DFT results

Calculations on the (11-20) surface of FeCo4Ni2 [R3m] (3.7 Å film) with PBEsol yield an average nearest-neighbour interatomic distance of 2.311 angstrom, a height difference between the highest and lowest nuclei in the film of 2.387 angstrom and a shortest interatomic contact of 2.223 angstrom. Calculations on a two-dimensional structure of CoTeI [C2/m, monoclinic] (3L) with LDA yield an ionization potential of 4.75 eV. With MACE-MPA-0 (machine-learned potential), we obtain for a neutral O vacancy (VO) (next to 3 Si) in ordered Ge<sub>0.5</sub>Si<sub>0.5</sub>O<sub>2</sub> [Pmmm, orthorhombic] (48-atom cell, μ<sub>i</sub> = μ<sub>i</sub>(pure element)) an energy of formation of 5.14 eV. With PBEsol, we obtain for a neutral Ti vacancy (VTi) in Ti<sub>2</sub>Pt<sub>9</sub>In [P4/mmm, tetragonal] (24-atom cell, μ<sub>i</sub> = μ<sub>i</sub>(pure element)) an energy of formation of 4.52 eV. With SOGGA, we obtain for the RhPt<sub>2</sub>Pd<sub>8</sub> (0 0 1) surface [C2/m, monoclinic] (5.9 Å thick layer) an E<sub>vac</sub> − E<sub>F</sub> of 5.05 eV. Calculations on a neutral Sr interstitial in Ba4SrCa3 [P4/mmm] (32-atom cell) with r²SCAN yield a density of electronic states g(E) within roughly 0.4 eV on either side of the Fermi level of 1.457 states/eV per atom. Calculations on a neutral O vacancy (site 1 of 2) in Tl2Cr2PbO8 [R-3m] (26-atom cell) with r²SCAN+rVV10 yield a net spin magnetization integrated over the cell of 2 μ_B and a maximum site-projected spin moment of 1.572 μ_B. With LDA, we obtain for PdCu<sub>2</sub>Au<sub>2</sub> [C2/m, monoclinic] a calculated E<sub>g</sub> of 0.00 eV. With PET-OMat-S (machine-learned potential), we obtain for the La<sub>3</sub>GeN (1 0 0) surface [P4/mbm, tetragonal] (7.0 Å thick layer) a specific surface energy of 0.48 J/m^2. Calculations on a neutral Rb vacancy (VRb) (10-fold site) in Rb<sub>5</sub>CoTeO<sub>2</sub> [P4/mmm, tetragonal] (simulation box of 36 atoms) with r²SCAN+rVV10 yield a calculated largest E<sub>g</sub> near the Fermi energy of 0.684 eV and a calculated energy of the lowest unoccupied state relative to the highest occupied state of 0.000 eV. With LDA, we obtain for Pb<sub>6</sub>Te<sub>3</sub>Se<sub>2</sub>S [Pmm2, orthorhombic] a volume per atom of 29.2 Å3/atom. Calculations on a neutral Mg-on-Au antisite (site 1 of 4) in Mg2MnAu9 [P4/mmm] (24-atom cell) with r²SCAN yield a spin polarization near the Fermi level of -18.94 %, a net spin magnetization integrated over the cell of 9.054 μ_B and a maximum site-projected spin moment of 4.406 μ_B. Calculations on a substitutional Mn impurity at the Mo site (MnMo) (next to 2 Mo and 6 Ta) in TaMo<sub>2</sub> [P-3m1, trigonal] (1/24 substitution) with HSE06 yield an energy of substitution of 1.96 eV. Calculations on a substitutional Cl impurity at the S site (ClS) (site 4 of 4) in Pb<sub>6</sub>SnS<sub>7</sub> [Immm, orthorhombic] (1/14 substitution) with TM yield a calculated largest E<sub>g</sub> near the Fermi energy of 0.268 eV and a calculated energy of the lowest unoccupied state relative to the highest occupied state of 0.000 eV. Calculations on the Mg<sub>5</sub>Rh<sub>6</sub>Si (0 1 0) surface [Cmmm, orthorhombic] (19.3 Å thick layer) with SOGGA (remark: doubtful: it includes the strain energy of another functional's geometry) yield a specific surface energy of 1.73 J/m^2. With MACE-MPA-0 (machine-learned potential), we obtain for Y2ScIn2 [P4/mbm] a volume per atom of 27.7 Å3/atom.